First-principles data

| Compound | Case | Functional | Remark | Gallium-71 quadrupolar coupling C_Q [MHz] |
|---|---|---|---|---|
| low-density a-InGaZnO₄ (ρ = 5.24 g/cm³) | Ga atom (bonded to 4 O at 1.79 to 1.90 Å) (the higher in coupling of 2 such), pristine, quenched model 3 | LAK on r²SCAN geometries | such values missed their lab check; a learned potential made the glass | 15.2 |